Calculated properties

r2SCAN+U+rVV10 predicts that Br6 Cs1 K1 Mo1 (space group P312) has an electron density of states mass of 3.9 m_e, an effective density of conduction states at 300 K of 1.9e+20 per cm³, a distance to the next conduction band of its spin of 1.38 eV, a hole mass of 17 m_e, a hole density of states mass of 13 m_e and an effective density of valence states at 300 K of 1.1e+21 per cm³.
r2SCAN meta-GGA predicts that Zr2O (space group P-31m) (remark: metallic, and in good metals electrons carry most of the heat) has an electronic thermal conductivity by Wiedemann Franz at 300 K of 16 W/(m K), a bulk over shear modulus of 1.79, a longitudinal sound speed of 6.55 km/s, a transverse sound speed of 3.71 km/s, a mean sound speed of 4.12 km/s, a Debye temperature of 488 K and a minimum lattice thermal conductivity of 1.2 W/(m K).
r2SCAN+U gives Ca2PbCuF8 (space group P-1) a magnetisation of 0.069 T.
r2SCAN+U predicts that Ce1 Cs1 Nb2 O7 (space group P4/mmm) has a calculated least direct gap of 0.65 eV.